Simulation summary

| Formula | Method | Energy relative to the starting structure [eV] |
|---|---|---|
| Si: silicon with 1 As added and 2 Si removed, structure 53f05a | r²SCAN | -1.05 |